DFT results

CaSr2O3 (#164), nitrogen substitutional on oxygen (next to 3 Ca and 3 Sr), -2.4% (0001) biaxial strain ({111} of the parent cubic lattice), 16.7% N-doped | GGA-PBE (remark: doubtful) | largest local spin magnetic moment μ_spin 0.630 Bohr magnetons
GaSb, (110) film, about 9 Å thick, with Bi for the outermost Sb | DFT-LDA | CBM depth below vacuum 4.07 eV
β-RuP4 (P-1), neutral P vacancy (site 4 of 6), 30-atom cell | GGA-PBE (remark: doubtful) | total spin magnetic moment of the cell 0.098 Bohr magnetons | largest local spin magnetic moment μ_spin 0.020 Bohr magnetons
ordered Cd0.5Mg0.5S0.5Te0.5 (#156) | DFT-LDA | calculated direct band gap 0.444 eV